With PBE0-D3(BJ) on r2SCAN+rVV10 geometries, we obtain for the reaction Si-O + NH3 → Si-NH2 + H-O of one molecule with one Si-O bond in carbon-doped oxide (SiCOH) with one CH3 per Si (amorphous Si22C22O33H66 model) (at one 1.63 Å bond picked for a low transition state, with the attacked Si bonded to 3 O and 1 C, and the leaving O to 2 Si at an angle of 140° to the bond) (remark: the glass is a bond-switching model) a calculated Γ-point band gap of the cell before the molecule is introduced of 7.65 eV, a calculated HOMO–LUMO gap of the reactant-complex cell at Γ of 7.25 eV, a calculated zone-center band gap of the transition-state supercell of 6.54 eV and a calculated band gap Eg of the simulation cell (Γ point, product) of 7.18 eV.

Calculations on an In atom (neighbours O at 2.12, 2.14, 2.15, 2.21, 2.22 and 2.35 Å; nearest metal Ga at 2.90 Å) in In-Ga-Zn oxide (amorphous, 3:1:1 metal atomic ratio) (defect-free, quenched sample 1) with HSE06 ΔSCF on r2SCAN geometries (remark: not checked against measurements; a learned potential made the glass) yield an EB(In 3d) − ⟨EB(In 3d, defect-free film)⟩ of 0.14 eV.